Calculated properties

When TaMoSb [P4/nmm] is calculated with r2SCAN+rVV10, the real part of the dielectric function at 633 nm is 9.2 and the ε$_2$ at 633 nm is 31.
When Al4 Cu1 La2 Rh3 [P$\bar{4}$m2] is calculated with r2SCAN, the lanthanum electric field gradient (V$_{zz}$) is 3.49 ×10²¹ V/m², the η$_Q$(La) is 0.14, the La NQCC (absolute value) is 17.4 MHz, the position of the highest-frequency peak in the lanthanum NQR spectrum is 3.72 MHz, the copper electric field gradient (V$_{zz}$) is 3.03 ×10²¹ V/m² and the η$_Q$(Cu) is 0.00.
When C$_{14}$H$_{14}$N$_4$O$_3$ [P$\bar{1}$] is calculated with r2SCAN+rVV10, the electron band mass is 16.00 m_e.
We ran r2SCAN on Ba2 Zn3 [R$\bar{3}$m] and found that its worst-axis ρ$_{0λ}$ is 33.0 ×10⁻¹⁶ Ω m².